First-principles data

N vacancy close to the interface between SiO2 and the underlying Si3N4, 5.0 Å from interface 2 in a-Si3N4, coordinated by 3 Si by HISS (remark: one site in one model; shallow levels aren't counted) -> stable charge state at the a-Si3N4 VBM 1 e, defect charge state with the Fermi level at the conduction band edge of amorphous Si3N4 -2 e